{"formula": "Rh-Cu-Al compound Rh4CuAl3", "sg": "Pmmm", "xc": "r2SCAN meta-GGA", "B0 [GPa]": 214}